DFT results

* Be and Sn co-doped wurtzite GaN (25% and 25% of cation sites, respectively), zero stress, one Ga24Be12Sn12N48 SQS supercell, coherent switching path through the planar layered-hexagonal structure: r2SCAN (remark: the same calculation in r2SCAN+rVV10 missed its lab check; real films switch at far lower fields) intrinsic coercive field from the maximum slope of the switching path, forward 30.7 MV/cm, backward-switching intrinsic Ec, from the steepest gradient of the energy–polarization path 30.2 MV/cm
* polar Pca2₁ ZrO2 containing Ba on 6.25% of cation sites together with compensating O-site vacancies on 3.12% of O sites, (001) epitaxial film, biaxial strain of -2%, alloy modelled by one Zr30Ba2O62 SQS, spatially uniform switching by oxygen transit through the metal planes, via Pbcm: LDA (remark: the same calculation in r2SCAN+rVV10 missed its lab check; real films switch at far lower fields) intrinsic coercive field from the maximum slope of the switching path, forward 17.8 MV/cm, backward-switching intrinsic Ec, from the steepest gradient of the energy–polarization path 15.6 MV/cm